ωB97M-V/C-PCM//B3LYP-D4 predicts that HF-mediated Al–N bond scission in the AlN model cluster AlCl₂(H₂O)-NH₂ in water (3 additional explicit H₂O, etchant at 1 mol L⁻¹, path starting with binding of the new group at the metal center) (remark: this method missed its lab check; includes the metal's uptake of water; the metal may hold too few waters) has a reactant-complex free energy at 25 °C, referenced to the free reactants of -25.9 kJ mol⁻¹, a Gibbs free energy of the first transition state (Al-F bond formation) relative to the separated reactants at 25 °C of 34.2 kJ mol⁻¹, a relative Gibbs energy ΔG of the intermediate (bond uncleaved, incoming non-water group bound to the metal, 25 °C, separated reactants as zero) of -59.5 kJ mol⁻¹, a ΔG$_{TS2}$ (Al-N breaking + H transfer, T = 25 °C, relative to the free reactants) of 1.9 kJ mol⁻¹ and a Gibbs free energy of the product complex relative to the separated reactants at 25 °C of -48.7 kJ mol⁻¹.